Task: estimate the r2SCAN+rVV10 result for RbTe$_{3}$ [Cmcm, no. 63].
Answer: exfoliation energy 19.6 meV/Å² and exfoliation energy without the dispersion term 5.7 meV/Å²

Task: estimate the r2SCAN+rVV10 result for InGaSe$_{3}$ [R3m, no. 160].
Answer: exfoliation energy 20.6 meV/Å²

Q: What does r2SCAN+D4 give for Te3SO12 [P-1]?
A: The exfoliation energy is 11.6 meV/Å².

Task: estimate the r2SCAN+rVV10 result for NaLiPbPt$_{2}$Ir$_{4}$B$_{7}$N$_{7}$Te$_{12}$ [P3, no. 143].
Answer: exfoliation energy 24.7 meV/Å²

Task: estimate the r2SCAN+U+rVV10 result for V$_{2}$O$_{5}$ [P4/n, no. 85].
Answer: exfoliation energy 33.9 meV/Å²

Task: estimate the r2SCAN+rVV10 result for Bi$_{3}$Mn$_{2}$SbSeS$_{7}$ [Cm, no. 8].
Answer: exfoliation energy 32.8 meV/Å² and exfoliation energy without the dispersion term 14.3 meV/Å²

Task: estimate the r2SCAN+D4 result for TaBN [P-3m1, no. 164].
Answer: exfoliation energy 22.9 meV/Å² and exfoliation energy without the dispersion term 5.7 meV/Å²

Task: estimate the r2SCAN+U+rVV10 result for LiVF$_{6}$ [R3, no. 146].
Answer: exfoliation energy 11.2 meV/Å²